crystal; case; theory; remark; mean initial-state Y 3d binding energy shift relative to the average in the amorphous Y2O3 interior [eV]; minimum initial-state Y 3d core-level shift relative to the mean line inside the amorphous Y2O3 [eV]; maximum initial-state Y 3d binding energy minus the corresponding average inside the amorphous Y2O3 [eV]
a-Y2O3/a-SiO2 stack; model's 21 Y atoms bonded to six O in the amorphous Y2O3 in a stack; PBEsol on HSE06 geometries; "atoms' shifts narrowly missed their lab check; one small model of the interface"; 0.16; -0.54; 0.75